Calculated properties

Within PBEsol, V2Cu (space group Fmmm) (on the lattice of V2Pd) (remark: without LO-TO splitting) is found to have a highest Γ-point phonon frequency of 284 cm^-1.
Within HSE06, cubic Cu₃AsS₄ (space group P-43m) (+2.4% biaxial strain in the (001) plane, other dimensions held) (remark: without LO-TO splitting) is found to have a highest Γ-point phonon frequency of 337 cm^-1.
W2ZnO4 (space group Fd-3m) (-2.25% biaxial strain in the (111) plane) was studied in r2SCAN (remark: without LO-TO splitting), where its highest Γ-point phonon frequency equals 755 cm^-1.
tetragonal CuMnAs (space group P4/nmm) (-1% biaxial strain in the (001) plane) was studied in CHGNet 0.3.0 (machine-learned potential) (remark: not the ground state; without LO-TO splitting), where its highest Γ-point phonon frequency equals 198 cm^-1.
Within HSE06, monoclinic Hg₂Zn₄TeSSe₄ (space group C2) (+2.4% shear strain between [100] and [010]) (remark: without LO-TO splitting) is found to have a highest Γ-point phonon frequency of 285 cm^-1.
YGe3 (space group Cmcm) was studied in CHGNet 0.3.0 (machine-learned potential) (remark: without LO-TO splitting), where its highest Γ-point phonon frequency equals 189 cm^-1.
Within r2SCAN, monoclinic PtAu₃ (space group C2/m) (-1.2% biaxial strain in the (001) plane) (remark: without LO-TO splitting) is found to have a highest Γ-point phonon frequency of 167 cm^-1.
Within PBEsol, B2 CoGa (at 9 GPa) (remark: without LO-TO splitting) is found to have a highest Γ-point phonon frequency of 267 cm^-1.